Simulation summary

According to PBEsol on r2SCAN+rVV10 geometries, free-standing TiO2 in the rutile structure (P42/mnm, (001) slab, thickness = 3 cation layers) (bare, held to its symmetry) (remark: not checked against measurements; these methods wrongly put other TiO2 phases below rutile; keeps its phase only while its symmetry is held) has an energy with the rutile-structured bulk (P42/mnm) taken as zero of 1819.0 meV per cation.